Computed values

Q: What does B2GP-PLYP-D3(BJ)//ωB97X-D3(BJ) give for the gas-phase dissociative electron attachment e⁻ + AlH(SMe) → AlH + SMe⁻ (remark: not checked against measurements)?
A: The thermodynamic threshold (T = 0 K) is 0.69 eV.

Q: What does scalar-relativistic PBE0 give for a two-atom system of uncharged Na and Mg in free space (lowest state found, referenced to the free atoms) (remark: not checked against measurements)?
A: The interatomic potential energy U(r) at r = 1.4 Å is 8.724 eV, the interatomic potential energy U(r) at r = 1.5 Å is 6.746 eV, the interatomic potential energy U(r) at r = 1.6 Å is 5.343 eV, the interatomic potential energy U(r) at r = 1.8 Å is 3.418 eV, the interatomic potential energy U(r) at r = 2 Å is 2.097 eV and the interatomic potential energy U(r) at r = 2.2 Å is 1.192 eV.

Task: estimate the RPBE//rev-vdW-DF2 result for the surface reaction CH₂NC_ads → CH₂_ads + CN_ads over Mo(110).
Answer: activation barrier relative to the adsorbed reactant 0.63 eV

Q: What does transition-state theory on r2SCAN+rVV10 give for the reaction ethanedithiol → C2H5S2* + H* (by S-H scission, with the H going to the surface's N; ethanedithiol = 1,2-ethanedithiol) on bare TiN(100) slab (1.16 nm² supercell, gas pressure 10 Pa) (remark: this method missed its lab check on sticking probabilities; its electronic state is in doubt)?
A: The log10 of the forward prefactor in s⁻¹ at 250 °C, with the adsorbed state as the initial state is 12.5 and the log10 of the rate constant from the adsorbed state in s⁻¹ at 250 °C is 11.8.

Q: What does DFT (LDA) give for wurtzite Al0.75Sc0.25N with Hf on 6.25% of the cation sites and compensating vacancies on 2.08% of the cation sites ((0001) film at -2% biaxial strain, one quasi-random Al32Sc12Hf3N48 cell) (remark: not checked against measurements)?
A: The a lattice parameter is 3.193 angstrom and the lattice parameter c is 4.975 angstrom.

Task: estimate the HSE06+rVV10 on r2SCAN+rVV10 geometries result for one tantalum atom on an unsupported 1T-PtSe₂ monolayer with two selenium vacancies, one on each side, at the closest possible distance (remark: the same calculation in r2SCAN+rVV10 missed its lab check; may not be converged).
Answer: saddle-point energy for permeation relative to the free atom -7.32 eV

Q: What does DFT (r2SCAN) give for P in an interstitial position (Pᵢ) in beta-MoSi₂ in P6₂22 (remark: may be far off, from a poor partition)?
A: The Q_Bader(P), q = -1 is -1.80 e.

Q: What does rev-vdW-DF2//r2SCAN+rVV10 give for tris(acetylacetonato)ruthenium adsorbed on a full inhibitor layer of bis(dimethylamino)dimethylsilane (bound by SiMe2(NMe2)2 + H* → SiC4H12N* + C2H7N; 2.1 per nm²) on amorphous SiO2 with 4.1 OH per nm² (1.45 nm² cell) (remark: not checked against measurements; crowded by its periodic images; one patch of a glass that a learned potential made; the slab has a lower form)?
A: The E_ads of the molecule (negative = bound) is -0.82 eV.